Simulation summary

crystal  space group  functional  volume [Å³/atom]
tetragonal BiCo2Ho5  I4/mcm  PBE  25